r2SCAN+rVV10 gives the anatase polymorph of TiO₂ with 1 Al and 1 V incorporated substitutionally at Ti sites for every 16 formula units (min-energy config. found, stress = 0, SG Pm) (remark: not checked against measurements) a mean bond length of Ti of 1.941 Å, an effective coordination number of Ti of 5.9, a mean bond length of Al of 1.909 Å, an effective coordination number of Al of 5.9, a mean bond length of V of 1.853 Å and an effective coordination number of V of 5.6.
r2SCAN+rVV10 predicts that an anatase TiO₂ supercell of 16 formula units with 1 Ti replaced by In and 1 H added interstitially (min-energy config. found, stress = 0, SG Pm) (remark: not checked against measurements) has a mean bond length of Ti of 1.946 Å, an effective coordination number of Ti of 5.9, a mean bond length of In of 2.102 Å, an effective coordination number of In of 5.8, a mean bond length of H of 0.976 Å and an effective coordination number of H of 1.